DFT results

DFT-PBEsol gives V5Cr in #65 a volume per atom of 12.6 Å^3/atom.
PET-OMat-S (machine-learned potential) gives ordered TlKSe0.5S0.5 in #26 (1 + 1 superlattice) a polycrystalline shear modulus in the Voigt-Reuss-Hill approximation of 6.98 GPa, a modulus of elasticity (Hill average) of 17.81 GPa, a maximum phonon frequency at Γ (simulation cell) of 182.9 cm^-1, a Poisson's ratio νH in the Hill approximation of 0.277, a polycrystalline longitudinal sound velocity of 2.147 km/s and a vt (polycrystal) of 1.193 km/s.